Calculated properties

Sc3IrGa2AlGe2 (space group Amm2) was studied in DFT-r2SCAN, where its mean atomic volume equals 17.4 A^3/atom. NaLuO2 (space group R-3m, no. 166) was studied in r2SCAN shifted to the HSE06 gap, where its index of refraction at 589 nm for light polarized perpendicular to the c-axis equals 1.89 and its refractive index at 589 nm for light polarized along c equals 1.79.